{"compound": "SnGa4Sb2Te", "space_group": "I-42m", "system": "P = 4 GPa", "method": "PBEsol", "remark": "without LO-TO splitting", "highest Γ-point phonon frequency [1/cm]": 253}
{"compound": "Mn2GeTe4", "space_group": "I-42m", "method": "PBEsol", "V/N [Å³ per atom]": 29.6}
{"compound": "CdNaKO2", "space_group": "C2/m", "method": "HSE06", "V/N [Å³ per atom]": 17.3}
{"compound": "TlLaSSe", "space_group": "R3m", "method": "HSE06", "calculated band gap [eV]": 2.53}
{"compound": "AuK4RbSb2", "space_group": "R-3m", "method": "PBEsol", "V/N [Å³ per atom]": 36.4}
{"compound": "CdPb2I6", "space_group": "P-31m", "system": "(0001) plane strained biaxially by -2.25%, remaining dimensions unchanged", "method": "r²SCAN+D3(BJ)", "calculated band gap [eV]": 2.53}
{"compound": "ordered In0.6Ga0.4Bi", "space_group": "R3m", "method": "PBEsol", "near-Fermi-level density of states (DOS, window half-width ≈ 0.2 eV) [states/eV per atom]": 0.128}
{"compound": "CaCu2GaGe", "space_group": "I4mm", "method": "r2SCAN", "near-Fermi-level density of states (DOS, window half-width ≈ 0.2 eV) [states/eV per atom]": 0.389, "direction-averaged Drude plasma frequency [eV]": 6.139, "ab-plane unscreened plasma frequency [eV]": 5.628, "Drude plasma energy ħω_p along the c axis [eV]": 7.052, "direction-averaged ρλ [10⁻¹⁶ Ω m²]": 11.01, "ρλ figure of merit for basal-plane transport [10⁻¹⁶ Ω m²]": 11.90}
{"compound": "AgZnZrHf", "space_group": "P4mm", "method": "PBEsol", "bulk modulus [GPa]": 119}
{"compound": "SnCd2O4", "space_group": "Pbam", "system": "sheared by +3.6% between the [001] and [010] axes", "method": "PBEsol+D3", "total energy per atom referenced to zero strain [meV per atom]": 2.885, "τ [GPa]": 2.047}
{"compound": "ordered In0.875Al0.125N", "space_group": "P3m1", "method": "PET-OMat-S (machine-learned potential)", "V/N [Å³ per atom]": 15.4}
{"compound": "BiIn2LaTe4", "space_group": "P2/m", "method": "HISS", "calculated minimum vertical band gap [eV]": 1.024}
{"compound": "Sr2NiAl", "space_group": "R3m", "method": "PET-OMat-S (machine-learned potential)", "ΔH_f [eV atom⁻¹]": -0.19}
{"compound": "Ga6N2PAs3", "space_group": "P3m1", "method": "MACE-MPA-0 (machine-learned potential)", "isotropic shear modulus μ (Hill approximation) [GPa]": 31.14, "VRH Young's modulus [GPa]": 82.56, "elastic constant C11 [GPa]": 114.8, "elastic constant C12 [GPa]": 61.36, "elastic constant C13 [GPa]": 50.91, "elastic constant C33 [GPa]": 158.2}
{"compound": "CdBaOSe", "space_group": "P6_3mc", "system": "under biaxial strain of +1.5% in the (0001) plane", "method": "HSE06", "calculated band gap [eV]": 2.57}
{"compound": "Mo2MnS2Se4", "space_group": "P3m1", "method": "rVV10", "remark": "not the ground state", "ΔH_f [eV atom⁻¹]": -0.56}
{"compound": "SnHf2N MAX phase", "method": "HSE12s", "V/N [Å³ per atom]": 16.6}
{"compound": "Al3PAs2", "space_group": "I-4m2", "method": "PBEsol", "directionally averaged hole effective mass (harmonic mean) [m0]": 0.268, "isotropic shear modulus μ (Hill approximation) [GPa]": 41.45, "VRH Young's modulus [GPa]": 105.4, "elastic constant C11 [GPa]": 141.0, "elastic constant C12 [GPa]": 32.37}
{"compound": "ScYGe2O7", "space_group": "C2", "system": "(001) plane strained biaxially by -2.4%, remaining dimensions unchanged", "method": "HSE06", "minimum optical phonon frequency ω_min at the Γ point (imaginary modes negative) [1/cm]": 63.59}
{"compound": "Ag3CuTi2", "space_group": "P-6m2", "method": "PBEsol", "near-Fermi-level density of states (DOS, window half-width ≈ 0.2 eV) [states/eV per atom]": 0.745}
{"compound": "scheelite-type MoSrO4", "method": "r2SCAN", "ρ [g cm⁻³]": 4.670, "average nearest-neighbor distance ⟨d_NN⟩ [angstrom]": 1.912, "length of lattice vector a [angstrom]": 5.420, "lattice parameter c [angstrom]": 11.98, "average distance d_avg from Sr to the 8 nearest atoms [angstrom]": 2.600, "observed": "density = 4.662 g/cm³ (scheelite), a = 5.36, c = 11.94 Å (scheelite)"}
{"compound": "Al3RuTa2", "space_group": "R-3m", "method": "HISS", "minimum optical phonon frequency ω_min at the Γ point (imaginary modes negative) [1/cm]": 105.2}
{"compound": "Ru2Mo3Cr", "space_group": "R-3m", "system": "under biaxial strain of +1.2% in the (11-20) plane", "method": "r2SCAN", "near-Fermi-level density of states (DOS, window half-width ≈ 0.2 eV) [states/eV per atom]": 0.640, "total energy per atom referenced to zero strain [meV per atom]": 5.929, "mean biaxial stress (tension positive) [GPa]": 5.298}
{"compound": "PtIr", "space_group": "P4/nmm", "method": "HSE06", "near-Fermi-level density of states (DOS, window half-width ≈ 0.2 eV) [states/eV per atom]": 0.690, "mean Fermi speed [10⁵ m/s]": 7.198}
{"compound": "PdCo2Y3", "space_group": "P4/mmm", "method": "PBEsol", "near-Fermi-level density of states (DOS, window half-width ≈ 0.4 eV) [states/eV per atom]": 0.598, "spin polarization near the Fermi level [%]": -4.87, "maximum phonon frequency at Γ (simulation cell) [1/cm]": 201.7, "largest atomic spin magnetic moment [μB]": 0.720}
{"compound": "SnHfSi2O8", "space_group": "Cmmm", "method": "r2SCAN", "directionally averaged hole effective mass (harmonic mean) [m0]": 1.524, "isotropic shear modulus μ (Hill approximation) [GPa]": 142.7, "VRH Young's modulus [GPa]": 362.9, "Hill-averaged Poisson ratio": 0.271, "polycrystalline P-wave velocity [km s⁻¹]": 8.256}
{"compound": "Al6Ag2Fe3Mn", "space_group": "I4mm", "method": "PBEsol", "ρ [g cm⁻³]": 6.329, "average nearest-neighbor distance ⟨d_NN⟩ [angstrom]": 2.513, "length of lattice vector a [angstrom]": 4.027, "lattice parameter c [angstrom]": 19.41, "average distance d_avg from Fe to the 8 nearest atoms [angstrom]": 2.462, "average distance d_avg from Mn to the 8 nearest atoms [angstrom]": 2.517}
{"compound": "AgPd2Mg", "space_group": "Fm-3m", "method": "PET-OMat-S (machine-learned potential)", "V/N [Å³ per atom]": 16.3}
{"compound": "YPt3P", "space_group": "P4mm", "system": "-3% biaxial strain in the (001) plane", "method": "HSE06", "minimum optical phonon frequency ω_min at the Γ point (imaginary modes negative) [1/cm]": 83.83}
{"compound": "CdAuNaSiS2Se2", "space_group": "P1", "system": "at the lattice parameters of NaAgCdSiS2Se2", "method": "r2SCAN", "low-frequency dielectric constant": 9.1}
{"compound": "In2Al5As4Bi3", "space_group": "R3m", "method": "r2SCAN", "remark": "without LO-TO splitting", "highest Γ-point phonon frequency [1/cm]": 363}
{"compound": "K2RbH2F", "space_group": "I4/mmm", "method": "r2SCAN", "length of lattice vector a [angstrom]": 3.989, "lattice parameter c [angstrom]": 16.88, "ρ [g cm⁻³]": 2.284, "average nearest-neighbor distance ⟨d_NN⟩ [angstrom]": 2.789, "minimum distance from K to its nearest neighbors [angstrom]": 2.767, "maximum first-shell bond length around potassium [angstrom]": 2.823}